We ran SevenNet-0 (machine-learned potential) on Sr2CaMg3 (space group P4/mmm) and found that its V/N is 35.0 Å3/atom.